First-principles data

One CO2 molecule in amorphous-phase GeS₂ (static, min.-energy site, 1 cell, d(center–nearest atom) = 2.73 Å in pristine glass, min. contact d(O···S) = 2.97 Å) was studied in r2SCAN+rVV10 (remark: a learned potential made the glass), where its net Bader charge on the molecule equals -0.07 e, its longest intramolecular bond length equals 1.170 Å, its maximum displacement d_max of any glass atom equals 0.38 Å and its E_strain (glass) equals 0.11 eV.